{"compound": "Al3GaAg2Na2O8", "space_group": "P1", "system": "Be replacing Al (Be_Al)", "method": "derived from HSE06, and from the study of a defect (r²SCAN, against HSE06's band edges, with one trapped carrier's self-interaction removed)", "distance of the dopant's acceptor level from the nearer band edge [eV]": 1.52}
{"compound": "Mg6Ca12Sb4As2S9", "space_group": "C2/m", "method": "r²SCAN+rVV10", "formation energy [eV/atom]": -1.72}
{"compound": "AlCdMgLiTe4", "space_group": "I-4", "method": "r²SCAN+rVV10", "net magnetic moment [μB/atom]": 0.00}
{"compound": "TiIrO4", "space_group": "Cmmm", "method": "SCAN", "volume [Å³/atom]": 10.5}
{"compound": "Cd4CsAs3", "space_group": "P4/mmm", "method": "r²SCAN+rVV10", "computed least direct gap [eV]": 0.60}
{"compound": "PaGdO4", "space_group": "I4_1/amd", "method": "r²SCAN", "bulk modulus [GPa]": 207}
{"compound": "Pd6TaHf", "space_group": "P6_3/mmc", "method": "r²SCAN", "shear modulus [GPa]": 92, "Young's modulus [GPa]": 240}
{"compound": "CuNb2O6", "space_group": "C2/c", "system": "(001) surface", "method": "r²SCAN", "surface energy [J/m2]": 0.66}
{"compound": "La12BiMg3Al5Se27", "space_group": "P3", "method": "HSE", "computed band gap with spin-orbit coupling [eV]": 1.46}
{"compound": "OsCo2Ge2As4 (100) surface", "space_group": "P2_1/c", "system": "slab: large", "method": "BEEF-vdW, on RPBE's structures", "adsorption energy of H by BEEF-vdW [eV]": -0.26, "adsorption energy of S by BEEF-vdW [eV]": -1.04, "adsorption energy of H less that of S by BEEF-vdW [eV]": 0.78}
{"compound": "LaC", "space_group": "I4/mmm", "method": "r²SCAN+rVV10", "formation energy [eV/atom]": 0.23}
{"compound": "Mg2Ag3SbO6", "space_group": "C2/m", "method": "r²SCANh", "volume [Å³/atom]": 12.8}
{"compound": "Hg4Ti6Ta4O25", "space_group": "P-1", "method": "r²SCAN+U", "density [g/cm³]": 7.44, "energy above competing phases [meV/atom]": 41}
{"compound": "InMg8Te6Se3", "space_group": "P1", "method": "HSEsol", "computed band gap [eV]": 1.29}
{"compound": "NiGa2O4 (nickel gallium oxide)", "space_group": "P2_1/m", "method": "r²SCAN+U", "volume [Å³/atom]": 10.2}
{"compound": "NiThGe", "space_group": "P6_3/mmc", "method": "r²SCAN", "formation energy [eV/atom]": -0.80}